Computed values

[PET-MAD (a learned potential)] Si hopping along Si⁰-Si³⁺-O at a Si(110)/SiO2 interface, model C (entry 53: Si-Si 2.36 Å, Si-O-Si 141°) at -5.0% strain: formation energy with respect to the atom in crystalline silicon = 3.91 eV, migration barrier height ΔEm = 1.17 eV